Calculations on SrZn2GaSi (No. 107) with PET-OMat-S (machine-learned potential) yield an elastic modulus C44 of 46.96 GPa, a Poisson's ratio (Voigt–Reuss–Hill average) of 0.202, an isotropic aggregate V_P of 4.575 km/s, a polycrystalline transverse sound velocity of 2.796 km/s and a Debye temperature derived from elastic moduli of 338.6 K.
Calculations on Hg3NBr3 (No. 6) with HSE06 yield a mean atomic volume of 28 Å³ per atom.
Calculations on TaAuAl (No. 129) with PET-OMat-S (machine-learned potential) yield a bulk modulus of 138 GPa.
With HSE06, we obtain for Cd2SeTe (No. 115) (uniaxial strain ∥ [001]: -0.75%) a calculated bandgap of 1.3 eV.